First-principles data

formula & case & theory & remark & monolayer thickness (from the uncoated surface's top atom to the molecules', not counting H) [Å] \\
\hline
adsorbate-free RuAl(110) & ordered monolayer of the thiol C6H5F9S (R-SH → RS* + ½ H2, R = 1H,1H,2H,2H-perfluorohexyl), coverage 2.28 molecules nm⁻², 2 per surface cell & rev-vdW-DF2 & this kind of calculation missed its lab check; r2SCAN+rVV10's magnetism here may be an artefact & 7.2 \\
adsorbate-free NiAl(110) & ordered monolayer of the phosphonic acid C10H6F17O3P (R-PO(OH)2 → RPO3* + H2, R = 1H,1H,2H,2H-perfluorodecyl), coverage 2.89 molecules nm⁻², 1 per surface cell & rev-vdW-DF2 & this kind of calculation missed its lab check & 12.9 \\
clean rutile SnO$_{2}$ (110) surface & ordered monolayer of the thiol C6H6S (R-SH → RS* + H*, R = phenyl, H* on a surface anion), coverage 4.66 molecules nm⁻², 2 per surface cell & rev-vdW-DF2 & this kind of calculation missed its lab check; sensitive to the slab's thickness & 4.9 \\
adsorbate-free ZrN(100) & ordered monolayer of the carboxylic acid C13H26O2 (R-COOH → RCOO* + ½ H2, R = dodecyl), coverage 4.77 molecules nm⁻², 1 per surface cell & rev-vdW-DF2 & this kind of calculation missed its lab check & 16.1 \\
bare monoclinic ZrO2(001) & ordered monolayer of the phosphonic acid C8H19O3P (R-PO(OH)2 → RPO3H* + H*, R = octyl, H* on a surface anion), 2.48 molecules per nm², 2 per cell & rev-vdW-DF2 & this kind of calculation missed its lab check; protons moved, so the layer isn't quite the equation's product; includes a rearrangement of the surface & 6.6 \\
bare Rh(111) substrate & ordered monolayer of the alkyne C8H6 (R-C≡CH → RCC* + ½ H2, R = phenyl), coverage 4.02 molecules nm⁻², 2 per surface cell & rev-vdW-DF2 & this kind of calculation missed its lab check & 5.8 \\
bare Al(111) substrate & ordered monolayer of the thiol C2H6S (R-SH → RS* + ½ H2, R = ethyl), coverage 4.84 molecules nm⁻², 1 per surface cell & rev-vdW-DF2 & this kind of calculation missed its lab check & 4.3 \\
α-Al$_{2}$O$_{3}$(0001) (hydroxylated, 15.3 μ-OH/nm²) & ordered monolayer of the aminosilane C15H35NOSi (O-H* + R-SiMe2(NMe2) → O-SiMe2R* + HNMe2, R = 11-hydroxyundecyl), coverage 2.56 molecules nm⁻², 2 per surface cell & rev-vdW-DF2 & this kind of calculation missed its lab check & 9.8 \\
adsorbate-free GaN(10$\bar{1}$0) & ordered monolayer of the phosphonic acid C12H24F3O3P (R-PO(OH)2 → RPO3H* + H*, R = 12,12,12-trifluorododecyl, H* on a surface anion), coverage 4.06 molecules nm⁻², 2 per surface cell & rev-vdW-DF2 & this kind of calculation missed its lab check; protons moved, so the layer isn't quite the equation's product & 15.6 \\
bare tetragonal SrTiO3(001), TiO2-ended & ordered monolayer of the amine C10H6F17N (R-NH2 → RNH2*, R = 1H,1H,2H,2H-perfluorodecyl), coverage 1.65 molecules nm⁻², 1 per surface cell & rev-vdW-DF2 & this kind of calculation missed its lab check & 8.4 \\
bare Ag(111) substrate & ordered monolayer of the carboxylic acid C7H5F9O2 (R-COOH → RCOO* + ½ H2, R = 1H,1H,2H,2H-perfluorohexyl), coverage 2.78 molecules nm⁻², 1 per surface cell & rev-vdW-DF2 & this kind of calculation missed its lab check & 8.8 \\